r2SCAN+rVV10 predicts that CsPaO3 (Pm-3m, no. 221) has a ΔHf of -3.36 eV/atom.